DFT results

At the HISS level, MnB₂GeO₆ [R-3] (FM spin arrangement) shows a net magnetic moment of 0.50 μB/atom.
According to MACE-MPA-0 (machine-learned potential), BaGe₃O₄ [P-62c] has a lowest optical phonon at the zone centre (negative if imaginary) of 59.08 cm⁻¹.
At the r²SCAN+D3(BJ) level, Hf3Sn2Se7Te3 [P3m1] shows a density of 6.919 g/cm³, a mean distance to the nearest neighbour of 2.729 Å, a lattice constant a of 3.842 Å, a lattice constant c of 32.07 Å and a mean distance from the Sn site to its 6 nearest neighbours of 2.764 Å.
At the r2SCAN meta-GGA level, CoNiAg [P3m1] (on the lattice of CoNiCu) shows a density of states within about 0.2 eV of the Fermi level of 0.922 states/eV per atom, a mean Fermi velocity of 3.531 10⁵ m/s, a spin polarisation near the Fermi level of -73.06 % and a largest spin moment on one atom of 1.812 μB.
At the DFT (PBEsol) level, tetragonal Zn₂TiO₄ shows a formation energy of -2.16 eV/atom. In the lab, it shows a formation enthalpy of -1649.8 kJ/mol (tetragonal, 298 K).
At the HSE06 hybrid DFT level, TiCu₅ [F-43m] shows a volume of 12.9 Å³/atom.
According to PET-MAD-S 1.6 (machine-learned potential), Mg₂Ga₆N [Fm-3m] (remark: without LO-TO splitting) has a highest zone-center phonon frequency of 206 cm-1.
At the DFT (PBEsol) level, La2Pd3PtAgGa3 [Cm] (-2% biaxial strain in the (001) plane) shows a longest distance from Pt to its first shell of neighbours of 3.020 Å and a strain normal to the (001) plane of 2.752 %.